amorphous InGaZnO4, hydroxyl's H at interstitial H (charge +1)
functional: LAK on r2SCAN geometries
remark: such values missed their lab check, which had only other elements; a learned potential made the glass; some sites aren't minima in HSE06; some sites include a lasting rearrangement of the glass
²H quadrupole coupling e²qQ/h (C_Q), average magnitude over 66 sites: 0.238 MHz
²H C_Q magnitude (min. of 66 sites): 0.112 MHz
max. absolute ²H QCC (C_Q, 66 sites): 0.312 MHz
1σ spread in the magnitude of C_Q(²H) across 66 sites: 0.041 MHz

OH-terminated amorphous SiO2 (4.1 OH nm⁻²), band of the bend of OH bonded to Si (mixed with the motion of the slab's own bonds; the higher in wavenumber of 2 such; one mode per cell) at the reacting site before the step O-H* + SiH2I2 → O-SiH2I* + HI, slab model with a cell area of 1.5 nm²
functional: rev-vdW-DF2
remark: not checked against measurements; one small patch, and a learned potential made the glass; less sure, as it couples to atoms that were held
IR intensity per cell from the dynamic dipole normal to the surface: 87 km/mol

second intermediate in the aqueous cleavage of the Ge-N bond of GeF3-NHGe(OH)3 (a cluster model of the oxidised surface of a nitride of Ge) by H2O2 (keeping its O-O bond), 3 further explicit waters, etchant at 1 mol/L, associative path; at this point: adduct
functional: ωB97M-V/SMD//B3LYP-D4
Wiberg bond order between the central Ge and the leaving N: 0.77
intrinsic atomic orbital partial charge on the central germanium atom: 1.82 e
q_IAO(leaving N): -1.07 e
Ge–O Wiberg index for the newly created bond: 0.69

Hf(NH2)CpCl adsorbed on Hf/N-terminated HfN(100)
functional: rev-vdW-DF2
shortest interfacial Hf–N bond, adsorbate Hf to surface N: 2.24 Å
shortest bond between an Hf atom of the adsorbate and an Hf atom of the surface: 3.12 Å
shortest interfacial Cl–Hf bond, adsorbate Cl to surface Hf: 2.60 Å
shortest interfacial N–Hf bond, adsorbate N to surface Hf: 2.22 Å
longest hafnium-carbon bond length in the adsorbate: 2.51 Å
max. C-C bond length (adsorbate): 1.44 Å

Cl_i point defect near the interface of a-HfO2 on a-In3GaZn2O8, a-In3GaZn2O8, 0.3 Å from interface 2, bonding 1 O + 1 Zn (charge +1) / 2 Hf + 1 Zn (charge -1)
functional: TASK
remark: one site in one model; one charge is only metastable; the glass itself may hold the carrier; includes a wider rearrangement of the stack; the defect moves or rebonds away from this site; not converged with the cell's size; the same calculation in HSE06 missed its lab check
(0/-1) charge transition level above the VBM of amorphous In3GaZn2O8: -0.19 eV

AlN, B-vacancy pair (B_Al–V_N), charge +2, spin 1/2, about Cs symmetry, nucleus: Al with 4 N at 1.88 to 1.91 Å, 3.0 Å from the atom with the most spin, mean of 2 alike
functional: r2SCAN on HSE06 geometries
remark: the isotropic part lacks core polarization
²⁷Al isotropic hyperfine coupling constant: 12.3 MHz
axial part b of the aluminum-27 hyperfine interaction (A∥ = A_iso + 2b): 0.93 MHz

Si(OSiH3)(OH)2-OH + HF2⁻ + NH4⁺ in water, first intermediate of Si-O bond cleavage (cluster model of SiO2), 3 further explicit waters, etchant at 1 mol/L, its parts already together, associative path; at this point: adduct
functional: ωB97M-V/SMD//B3LYP-D4
Wiberg bond order between the central Si and the leaving O: 0.66
intrinsic atomic orbital partial charge on the central silicon atom: 1.90 e
q_IAO(leaving O): -0.88 e
Si–F Wiberg index for the newly created bond: 0.45

rutile TiO2 [P42/mnm], Fe on Ti's site, charge -1, spin 5/2, about D2h symmetry, nucleus: O with 2 Ti at 1.90 to 1.91 Å and 1 Fe at 2.02 Å, 2.02 Å from the atom with the most spin, mean of 2 alike
functional: PBEsol on HSE06 geometries
a_iso(¹⁷O): -11.1 MHz
axial component of the ¹⁷O hyperfine tensor, (A∥ − A_iso)/2: -1.28 MHz
¹⁷O nuclear quadrupole coupling e²Qq/h: -2.07 MHz
net spin within the atom's Voronoi cell: 0.088 electrons

zinc-blende GaP [F-43m], P on Ga's site, charge -1, spin 1/2, about C3v symmetry, nucleus: Ga with 4 P at 2.32 to 2.38 Å, 4.66 Å from the atom with the most spin, mean of 3 alike
functional: PBEsol on HSE06 geometries
net spin within the atom's Voronoi cell: 0.003 electrons

CH3CH2OH* → CH3CHOH* + H* on Ru(0001) with 2.9 trimethylenemethane units per nm² preadsorbed, 1.02 nm² cell, tmm: trimethylenemethane
functional: r2SCAN+rVV10//rev-vdW-DF2
remark: the same calculation in rev-vdW-DF2 missed its lab check on clean surfaces' barriers
activation energy from the adsorbed reactant: 1.13 eV
activation barrier for the back reaction starting from separately adsorbed products: 0.90 eV
E_TS − E(gas-phase reactant): 0.76 eV

short-circuited Mo(110)/Pca2_1-HfO2(001)/Mo(110) heterostructure, 8 cation planes thick, bcc Mo strained to fit the film, abrupt single-domain model, polarization counted from cubic fluorite, with 1 O added for each outermost cation at its top interface, at the top electrode
functional: LDA on r2SCAN+rVV10 geometries
remark: the same calculation in r2SCAN+rVV10 missed its lab check; includes any change in the interface's bonding
ferroelectric modulation of the electron barrier height (polarisation away from minus towards the electrode): 0.34 eV

Si dangling bond backed by Si_2O, with added NH2, in the interface region of Al2O3 on a Si(001) substrate, 0.6 Å deep in Si, interface 2, bottom Si(001)/Al2O3 interface
functional: HSE06 hybrid DFT
remark: one site in one model; the site was built around H, so may be tight; a lower structure may be missing; the passivant also bonds to other atoms; not checked against measurements
E_bind (>0 = bound) relative to free NH2•, charge 0 before and after: 4.35 eV
ΔE_b (positive if bound) relative to a free NH2 radical for E_F = E_VBM(Si): 4.05 eV
ΔE_b (positive if bound) vs. free •NH2, E_F = (E_VBM + E_CBM)/2 of Si: 4.30 eV
E_bind (gas-phase NH2 radical reference, >0 = bound), E_F = E_CBM of Si: 3.73 eV

dangling bond on a germanium atom with two Ge and one O nearest neighbors, in the vicinity of the SiO2/Ge(001) interface, 0.6 Å into the Ge from interface 1, total charge 0, reaction: Ge• + HCl → Ge-Cl + H
functional: HSE06 hybrid DFT
remark: one path at one site in one model; the released atom ends up bonded, not free; an end point may not be fully relaxed; may include a change elsewhere in the stack; the path dips below its start; not checked against measurements
reaction energy: 0.60 eV

Al2O3, Al primary knock-on atom (PKA), corundum structure, PKA coordinated by 6 O, 190-atom supercell, T = 0 K, recoil direction about 3° from [000-1] and 61° from the direction to a bonded neighbor, impact parameter 0.2 Å with the Al atom 3.8 Å ahead, single trajectory at a PKA energy of 15.7 eV
functional: PBEsol on r2SCAN geometries
remark: not checked against measurements
E_stored (relaxed defect configuration): 2.28 eV

N2H4* dissociation to NH2NH* + H* on Br/Mo(321) with 6.3 Br atoms/nm², periodic surface cell of 1.11 square nanometres
functional: rev-vdW-DF2
remark: this method missed its lab check on clean surfaces' barriers; the barrier may be too high, as the path starts above the reactants' lowest state
activation energy from the adsorbed reactant: 0.69 eV
activation barrier for the back reaction starting from separately adsorbed products: 1.55 eV
E_TS(covered) − E_TS(clean), both relative to the gas phase: 0.44 eV

β-Si3N4(0001) with 6.0 OH and 6.0 NH per nm², ordered monolayer of the silanetriol C11H27NO3Si (O-H* + R-Si(OH)3 → O-Si(OH)2R* + H2O, R = 11-aminoundecyl), 4 molecules per nm², 2 per cell
functional: optB88-vdW on rev-vdW-DF2 geometries
remark: this kind of calculation missed its lab check; such changes were mostly too negative; the silanes aren't cross-linked
coating-induced vacuum level shift without band bending: -1.23 eV

a-In-Ga-O (cation ratio In:Ga = 2:1), O atom (bonded to 3 In and 1 Ga; 2.56 Å from the defect) at an O vacancy (charge 0; the missing O was bonded to 4 In; nearest metals In at 1.8 Å, In at 1.9 Å, In at 2.4 Å, In at 2.5 Å and Ga at 3.5 Å)
functional: HSE06 on r2SCAN geometries
remark: such values missed their lab check; a learned potential made the glass
¹⁷O NMR quadrupolar coupling parameter C_Q: 2.58 MHz

GaN, Mo replacing Ga, +2 charge state, S = 1/2, symmetry close to Cs
functional: DD-PBE0 on HSE06 geometries
N↑ − N↓ summed over all Ga atoms: 0.09 electrons
N↑ − N↓ summed over all Mo atoms: 0.74 electrons
N↑ − N↓ summed over all N atoms: 0.17 electrons

Ti2AlN [P63/mmc], Sb migration by the vacancy mechanism, on Al's site, paired with a vacancy of Al
functional: RPBE on r2SCAN geometries
remark: not checked against measurements; activation energies built on it missed their lab check
barrier to migration parallel to the (001) plane: 0.75 eV
highest saddle-point energy for solute jumps, relative to the most stable solute–vacancy pair: 0.49 eV

exchange reaction WBr5(g) + GeH4(g) → WHBr4(g) + GeH3Br(g)
functional: PBE0-D3(BJ)//ωB97X-D3(BJ)
remark: not checked against measurements; strong spin-orbit coupling is left out
activation enthalpy ΔH‡ at 298 K for the doublet pathway from isolated reactants: 54.2 kJ/mol

HBr-adsorbed rutile GeO2(110) (surface density 3.7 HBr nm⁻², no preadsorbed species), removal of one surface atom as H2O(g), in-plane supercell area: 1.07 nm2
functional: HSE06//r2SCAN+rVV10
remark: not checked against measurements; an upper bound; sensitive to the slab's thickness
energy cost of removal at the easiest site found, with any ligands abstracted from the surface: 3.02 eV

Mg at the Σ7 (321)[-111] symmetric tilt grain boundary in fcc Ir, one solute atom per 0.83 nm²
functional: r2SCAN meta-GGA
remark: this method missed its lab check
segregation energy at the preferred site with respect to the substitutional position in bulk Ir (negative = exothermic): -0.17 eV

reaction AlH(CH3)2* → AlH(CH3)* + CH3* on Al-terminated RuAl(100) precovered with 1.9 dmbd per nm², 1.61 nm² cell, dmbd: 2,3-dimethylbutadiene
functional: harmonic transition-state theory on r2SCAN+rVV10//rev-vdW-DF2
remark: the same calculation in rev-vdW-DF2 missed its lab check on clean surfaces' barriers; the program warned about an electronic state
log10 of the reverse rate constant in s⁻¹ at 300 °C, per site at unit coverages: 5.3

zinc-blende GaAs [F-43m], interstitial Cl, charge +1, no free-carrier scattering, 1e20 defects/cm³
functional: HSE06 (partly with r2SCAN force constants) + T-matrix and Boltzmann transport
remark: the same calculation in r2SCAN missed its lab check on dopants that give free carriers; the defect's scattering is probably a little low; from a small supercell, whose images affect the defect strongly; rough, as an atom is too loosely held to be harmonic
lattice thermal conductivity κ_L at 200 K: 33.4 W/mK
lattice thermal conductivity κ_L at 400 K: 19.6 W/mK
lattice thermal conductivity κ_L at 600 K: 13.9 W/mK